First-principles data

At the r2SCAN level, the (11-20) surface of CaCdPH [P63mc] (8.4 Å film) shows a theoretical lowest direct band-gap energy E_dir of 1.972 eV.